- aluminum nitride (AlN), thin film exposing the (110) face, thickness of about 11 Å, with substitution of the outermost Al by In: PW91 conduction band minimum below the vacuum level 3.95 eV